DFT results

substitutional O at the W site 5.1 Å below the Si-terminated (112) surface of tetragonal WSi2, O displaced from the lattice site after relaxation by rev-vdW-DF2 => height of O above the clean surface's top atoms -5.48 Å, displacement of O from the lattice site 1.23 Å, distance from O to the nearest Si 1.71 Å, Bader charge of O -1.64 e, largest displacement of a host atom 0.27 Å
subsurface interstitial O under the Al-terminated θ-CuAl2(001) surface, 1.4 O atoms/nm², most stable site 2.15 to 5 Å deep by rev-vdW-DF2 => height of O above the clean surface's top atoms -3.66 Å, distance from O to the nearest Al 1.87 Å, Bader charge of O -1.83 e
atomic O on the Si-terminated C54-TiSi2(111) surface, axes a < b < c, 1.5 O atoms/nm², most stable site by rev-vdW-DF2 (remark: the clean surface is partly reconstructed) => height of O above the clean surface's top atoms 0.82 Å, distance from O to the nearest Si 1.64 Å, distance from O to the nearest Ti 1.92 Å, Bader charge of O -1.37 e
surface-bound O atom on a slab of RhAl(110) with Al and Rh in the top layer, 10.6 O/nm² adlayer (8 per cell), weakest-bound atom in its most stable position, in the presence of the other adatoms by rev-vdW-DF2 (remark: the layer reconstructs the surface, and other reconstructions may be lower) => height of O above the clean surface's top atoms 0.93 Å, distance from O to the nearest Al 1.78 Å, distance from O to the nearest other O of the layer 2.87 Å, Bader charge of O -1.45 e
subsurface interstitial O under the Al-terminated γ-TiAl(110) surface, indices of the four-atom cell, the most weakly bound atom of an adsorbed layer of 4.4 O atoms/nm² (3 per cell), with the others left on the surface, most stable site 2.15 to 5 Å deep by rev-vdW-DF2 => height of O above the clean surface's top atoms -2.69 Å, distance from O to the nearest Al 1.83 Å, distance from O to the nearest Ti 2.07 Å, distance from O to the nearest other O of the layer 2.83 Å, Bader charge of O -1.58 e